CuF₆Sn (P1̄)
functional: PBE
largest atomic moment: 0.75 μB
magnetisation: 0.10 T
lead of parallel spins over the best other order: 1 meV per magnetic atom

AsFe₂LiO₆ (Pmn2₁)
functional: r2SCAN+U
largest atomic moment: 3.93 μB
magnetisation: 0.00 T
lead of parallel spins over the best other order: -119 meV per magnetic atom

Mn₄NiPdRh₂ (P4/mmm)
functional: r2SCAN
largest atomic moment: 3.90 μB
magnetisation: 1.92 T
size of the spin polarisation at Fermi level: 37 %
lead of parallel spins over the best other order: 65 meV per magnetic atom

Fe₂O₄Sr (P1̄)
functional: r2SCAN+U
largest atomic moment: 4.01 μB
magnetisation: 0.00 T
lead of parallel spins over the best other order: -1 meV per magnetic atom

GaMn (Pmma)
functional: r2SCAN
largest atomic moment: 3.52 μB
magnetisation: 0.00 T
size of the spin polarisation at Fermi level: 0.0 %
lead of parallel spins over the best other order: -60 meV per magnetic atom
measured: GaMn (L1_0, P4/mmm): saturation magnetisation 0.78 T

Co₂MnNPd (P4/mmm)
functional: r2SCAN
largest atomic moment: 3.30 μB
magnetisation: 1.53 T
size of the spin polarisation at Fermi level: 67 %
lead of parallel spins over the best other order: 60 meV per magnetic atom

Mg3Ni2Al2O8 (C2/m)
functional: PBEsol
largest atomic moment: 1.26 μB
magnetisation: 0.00 T
lead of parallel spins over the best other order: -252 meV per magnetic atom

CuGaMnSe₃ (Cm)
functional: r2SCAN
largest atomic moment: 4.23 μB
magnetisation: 0.00 T
lead of parallel spins over the best other order: -49 meV per magnetic atom

CuLiMnSe₂ (Fdd2)
functional: r2SCAN
largest atomic moment: 4.18 μB
magnetisation: 0.00 T
lead of parallel spins over the best other order: -98 meV per magnetic atom

F₆Mn₂V (P4₂/m)
functional: r2SCAN+U
largest atomic moment: 4.26 μB
magnetisation: 0.00 T
lead of parallel spins over the best other order: -6 meV per magnetic atom

AcMnO3 (Imma)
functional: r2SCAN+U
largest atomic moment: 3.54 μB
magnetisation: 0.74 T
size of the spin polarisation at Fermi level: 100 %
lead of parallel spins over the best other order: 61 meV per magnetic atom

Rb5Ba2MnSi2 (Amm2)
functional: r2SCAN
largest atomic moment: 3.93 μB
magnetisation: 0.00 T
size of the spin polarisation at Fermi level: 2 %
lead of parallel spins over the best other order: -151 meV per magnetic atom

Co₂Cs₃O₅ (Pm)
functional: r2SCAN+U
remark: the magnetic order is undecided
largest atomic moment: 2.89 μB
magnetisation: 0.06 T
lead of parallel spins over the best other order: -260.7 meV per magnetic atom

CuHTi (P4/nmm)
functional: r2SCAN
largest atomic moment: 0.32 μB
magnetisation: 0.00 T
size of the spin polarisation at Fermi level: 0.0 %
lead of parallel spins over the best other order: -7 meV per magnetic atom

tetragonal MnFeAs (P4/nmm)
functional: r2SCAN
remark: the magnetic order is undecided
largest atomic moment: 3.85 μB
magnetisation: 0.74 T
size of the spin polarisation at Fermi level: 54 %
lead of parallel spins over the best other order: -117.4 meV per magnetic atom
measured: ordered moment 3.6 μB (Cu2Sb type, for Mn, M(II) site, mainly Mn)

NiO(OH) (nickel oxyhydroxide) (Pmn2₁)
functional: r2SCAN+U
largest atomic moment: 1.17 μB
magnetisation: 0.39 T
size of the spin polarisation at Fermi level: 100 %
lead of parallel spins over the best other order: 55.7 meV per magnetic atom

CoFe₃Ge₄ (R3)
functional: r2SCAN
largest atomic moment: 2.11 μB
magnetisation: 0.00 T
size of the spin polarisation at Fermi level: 0.0 %
lead of parallel spins over the best other order: -6 meV per magnetic atom

CaFeGe₂Mn (Cmme)
functional: r2SCAN
largest atomic moment: 3.73 μB
magnetisation: 0.00 T
size of the spin polarisation at Fermi level: 0.0 %
lead of parallel spins over the best other order: -90.8 meV per magnetic atom

O₃Se₂V₂Y₂ (I4/mmm)
functional: r2SCAN
largest atomic moment: 1.85 μB
magnetisation: 0.00 T
lead of parallel spins over the best other order: -390 meV per magnetic atom

AcO₄Os (Cmc2₁)
functional: r2SCAN
largest atomic moment: 1.13 μB
magnetisation: 0.00 T
lead of parallel spins over the best other order: -219.3 meV per magnetic atom

EuInN (P4/nmm)
functional: r2SCAN
largest atomic moment: 6.45 μB
magnetisation: 1.35 T
size of the spin polarisation at Fermi level: 84 %
lead of parallel spins over the best other order: 4 meV per magnetic atom

Fe₂NaO₄ (P1̄)
functional: r2SCAN
largest atomic moment: 3.86 μB
magnetisation: 0.00 T
lead of parallel spins over the best other order: -127.7 meV per magnetic atom

EuKLi₂Te₄ (I4mm)
functional: r2SCAN+rVV10
remark: the magnetic order is undecided
largest atomic moment: 6.82 μB
magnetisation: 0.35 T
size of the spin polarisation at Fermi level: 83 %
lead of parallel spins over the best other order: 0.0 meV per magnetic atom

Cl₉K₄NTc₂ (P4/mmm)
functional: r2SCAN
largest atomic moment: 0.72 μB
magnetisation: 0.00 T
lead of parallel spins over the best other order: -58 meV per magnetic atom

F₈Li₂Ni₃ (R3̄m)
functional: r2SCAN+U
remark: the magnetic order is undecided
largest atomic moment: 1.74 μB
magnetisation: 0.48 T
lead of parallel spins over the best other order: 0.0 meV per magnetic atom

F₆Pb₂V (Fm3̄m)
functional: r2SCAN
remark: the magnetic order is undecided
largest atomic moment: 1.98 μB
magnetisation: 0.00 T
lead of parallel spins over the best other order: 0.0 meV per magnetic atom

CrKMnTe₂ (I4̄m2)
functional: r2SCAN
largest atomic moment: 4.16 μB
magnetisation: 0.00 T
lead of parallel spins over the best other order: -438 meV per magnetic atom

Cu₂ScZr (P4/mmm)
functional: r2SCAN
largest atomic moment: 0.39 μB
magnetisation: 0.00 T
size of the spin polarisation at Fermi level: 0.0 %
lead of parallel spins over the best other order: -7 meV per magnetic atom

CoO₆Pa₂ (Immm)
functional: r2SCAN+U
largest atomic moment: 2.71 μB
magnetisation: 0.00 T
lead of parallel spins over the best other order: -2 meV per magnetic atom

CrCm₆O₁₂ (R3̄)
functional: r2SCAN
largest atomic moment: 6.09 μB
magnetisation: 1.83 T
size of the spin polarisation at Fermi level: 100 %
lead of parallel spins over the best other order: 16 meV per magnetic atom

CoHf₄Zn₃ (Im3̄m)
functional: r2SCAN
largest atomic moment: 1.72 μB
magnetisation: 0.00 T
size of the spin polarisation at Fermi level: 0.0 %
lead of parallel spins over the best other order: -39 meV per magnetic atom

CrGe₂NaO₆ pyroxene
functional: r2SCAN+U
remark: the magnetic order is undecided
largest atomic moment: 2.43 μB
magnetisation: 0.31 T
lead of parallel spins over the best other order: 0.0 meV per magnetic atom